CaLa2ZrO6 (P21), (100) surface / r2SCAN / surface energy 1.16 J/m^2
(40-1)-oriented monoclinic Gd<sub>2</sub>O<sub>3</sub> surface (C2/m) / r²SCAN+rVV10 / surface energy 1.29 J/m^2
PtBe (P4/mmm), (101) surface / r2SCAN / surface energy 1.74 J/m^2
(11-20)-oriented LiLaNi surface (P-62m), ISPIN = 1 / r2SCAN / surface energy 0.83 J/m^2
(100)-oriented La<sub>2</sub>InAlO<sub>6</sub> surface (P2<sub>1</sub>/c) / r2SCAN / surface energy 1.32 J/m^2
(CS<sub>2</sub>)(S<sub>12</sub>) (R-3m), (10-11) surface / r²SCAN+rVV10 / surface energy 0.14 J/m^2
(110)-oriented Ru<sub>2</sub>AlSi surface (Fm-3m) / r2SCAN / surface energy 2.26 J/m^2
(01-12)-oriented LaY<sub>2</sub>B<sub>6</sub> surface (R-3m) / r2SCAN / surface energy 1.41 J/m^2
(0001)-oriented La<sub>6</sub>IrGa<sub>2</sub> surface (P-62m) / PBEsol / surface energy 0.92 J/m^2
(001)-oriented CaNb<sub>2</sub>O<sub>4</sub> surface (Cmcm) / r2SCAN / surface energy 1.19 J/m^2
tetragonal ordered Hg0.5Zn0.5BeTe2 (I-4), (100)-oriented surface / r2SCAN / surface energy 0.49 J/m^2
(110)-oriented KMnSe<sub>2</sub> surface (I-4m2) / r2SCAN / surface energy 0.26 J/m^2
Fe2Pt3Al (P2/m), (001) surface / r2SCAN / surface energy 1.73 J/m^2
(110)-oriented Na<sub>2</sub>In<sub>2</sub>SiSe<sub>6</sub> surface (Cc) / r²SCAN+rVV10 (remark: perhaps lowered by a distortion) / surface energy 0.40 J/m^2
(10-2)-oriented CuAl<sub>3</sub>PN<sub>5</sub> surface (P2<sub>1</sub>) / r2SCAN / surface energy 1.92 J/m^2
(001)-oriented orthorhombic perovskite SrSnO<sub>3</sub> surface (Pnma) / r2SCAN / surface energy 1.33 J/m^2
(114)-oriented AcCuSb<sub>2</sub> surface (I4/mmm) / r²SCAN+rVV10 / surface energy 0.92 J/m^2
CuSc2AsS2 (R3m), (01-15) surface / r²SCAN+rVV10 / surface energy 0.76 J/m^2
GeSi7C8 (P63mc), (20-23) surface / r2SCAN (remark: may be polar) / surface energy 3.44 J/m^2
ZrWSi (Pnma), (001) surface / r2SCAN / surface energy 2.62 J/m^2
(100)-oriented Ca<sub>15</sub>Sc(BO<sub>3</sub>)(SeO<sub>3</sub>)<sub>15</sub> surface (P1) / r2SCAN (remark: may be polar) / surface energy 0.43 J/m^2
(013)-oriented GaSi<sub>3</sub>C<sub>3</sub>N surface (Pm) / r2SCAN / surface energy 2.63 J/m^2
(11-20)-oriented Ge<sub>3</sub>TeSe<sub>2</sub> surface (P3m1) / r²SCAN+D4 / surface energy 0.39 J/m^2
(001)-oriented Er<sub>3</sub>CoI<sub>3</sub> surface (P2<sub>1</sub>/m), ISPIN = 1 / r²SCAN+rVV10 / surface energy 0.19 J/m^2